Calculated properties

When tetragonal ordered Ge₀.₅Si₀.₅C [P4̄m2] is calculated with PBEsol, the calculated smallest direct gap is 1.756 eV.
When cubic BeMoO₄ [F4̄3m] is calculated with r²SCAN, the V/N is 20 A^3/atom.
When BeHg3S4 [P-43m] is calculated with PBE, the hole eff. mass (directional harmonic avg.) is 0.888 m0.
We ran LDA on Hf4C3N [Pm-3m] (remark: doubtful) and found that its density of states N(E) averaged over approximately E_F ± 0.4 eV is 0.180 states/eV per atom.
We ran PBEsol on tetragonal Ti₃CN₂ [I4/mmm] (using the Zr₃CN₂ cell parameters) and found that its calculated band gap is 0.0 eV.
We ran EAM (force field) on tetragonal TiMoCu₂ [P4mm] (remark: doubtful: it relaxed to a cell whose proportions differ from the given one's by over 8%) and found that its polycrystalline shear modulus in the Voigt-Reuss-Hill approximation is 57.13 GPa, its E_Hill is 149.0 GPa, its C11 is 185.4 GPa, its C12 is 110.4 GPa, its C13 is 103.1 GPa and its C33 is 146.8 GPa.
We ran PBEsol on HSE06 bands + spin-orbit coupling on tetragonal AlB₂N₂P [I4̄m2] and found that its μ_h in the basal plane at 300 K is 226.1 cm² V⁻¹ s⁻¹, its hole mobility μ_h along [001] at 300 K is 84.60 cm² V⁻¹ s⁻¹, its average μ_h in the strain plane at 300 K is 226.1 cm² V⁻¹ s⁻¹ and its hole mobility μ_h normal to the plane of strain at 300 K is 84.60 cm² V⁻¹ s⁻¹.
We ran PBEsol on tetragonal HfTiNbN₃ [I4mm] (remark: without LO-TO splitting) and found that its ω_max(Γ) is 637 cm-1.